MS1 predicts that BiCoK$_{3}$MgO$_{6}$ [C2] (remark: doubtful: the run may have ended in a false, metastable or unconverged electronic or spin state) has a highest spin magnetic moment among all atomic sites of 0.961 μB. rVV10 gives Cd$_{2}$Te$_{5}$Zn$_{3}$ [I$\bar{4}$m2] a conduction-band effective mass of 0.05 m0.